r2SCAN, for the best-conducting or the mean polarisation predicts that half-Heusler ScPtSn has an Epl of the lowest plasmon mode (best-conducting or average polarization) of 13.45 eV.
DFT-r2SCAN gives Cs2HgCl4 (P21/c) a magnetization M of 0.0 μB/atom.
r2SCAN+rVV10 predicts that K3Sb2 (C2/m) has a magnetization M of 0.0 μB/atom.
DFT-r2SCAN gives Mg5Ga2Sn (P4/mmm) a magnetization M of 0.0 μB/atom.
optB86b-vdW predicts that ThH2Br2 (P63mc) has a crystallographic density Dx of 6.74 g/cm^3 and an energy above the lowest-energy combination of other phases of -54 meV/atom.
DFT-r2SCAN predicts that RbLaAu2Hg2 (P-3m1) has a cell volume per atom of 30 Å³/atom.
DFT-r2SCAN gives Er4Al2O9 (P21/c) an E_f of -3.8 eV atom⁻¹.
DFT-PBEsol gives SrCaTl6 (P4/mmm) an average linear CTE at room temperature from full quasi-harmonic PBEsol calculations of 40.6 ppm/K, a proportion of the expansion from γ > 0 modes offset by γ < 0 modes at room temperature in PBEsol of 0.0 % and an adiabatic dT/dP at room temperature (DFT-PBEsol) of 18.1 K/GPa.